First-principles data

F2 on amorphous SiO2 with 4.1 Si-CH3 groups/nm² (coverage 0.69 per nm², reacted: split into F (on Si) and CH3F (with CH3 from the surface, unbound), 1 F-F bond opened) was studied in ωB97M-V//r2SCAN+rVV10 (remark: not checked against measurements; one small patch, and a learned potential made the glass; other products may be lower), where its reactive adsorption energy from the gas (negative if exothermic) equals -6.50 eV.

CF2 adsorbed on Cl-terminated Si(100)-(2×1) with one Cl per dimer atom (coverage 0.85 per nm², reacted: its C on 2 Si, inserted into a surface bond, and in the surface 1 Si-Si bond opened) was studied in r2SCAN+rVV10 (remark: not checked against measurements; other products may be lower), where its reactive adsorption energy from the gas (negative if exothermic) equals -2.28 eV.